Simulation summary

formula & space group & system & functional & result \\
\hline
Cr2AlB & P63/mmc & -1.6% uniaxial strain along [11-20] & DFT (r2SCAN) & lowest optical phonon at the zone centre (negative if imaginary) 117.8 cm⁻¹ \\
CsNiH & Cmcm & on the lattice of FrNiH & PBEsol+DMFT & largest lasting moment of a d shell in the paramagnet 0.114 μB; largest instantaneous moment of a d shell 0.868 μB; mass enhancement of the quasiparticles 1.491 \\
ErFe2Si2 & I4/mmm & -1% biaxial strain in the (001) plane & SevenNet-l3i5 (machine-learned potential) & volume 14.6 Å³/atom \\
Ca3SrNb2O9 & P-3m1 & - & DFT-PBEsol & lowest optical phonon at the zone centre (negative if imaginary) -231.7 cm⁻¹; mean electronic relative permittivity 4.016; long-wavelength refractive index (mean over directions) 2.004; birefringence (extraordinary less ordinary index) -0.186 \\